First-principles data

Task: estimate the r2SCAN+rVV10 result for Sc2GeAt2 (R-3m).
Answer: in-plane (ab) electron effective mass 0.33 m_e and electron effective mass along [001] 5.6 m_e

Task: estimate the r2SCAN+rVV10 result for GaI4U (C2/m).
Answer: me* along b 0.42 m_e, effective mass of electrons at an angle of 2° to the crystallographic a axis 1.2 m_e and me* (2° from c*) 26 m_e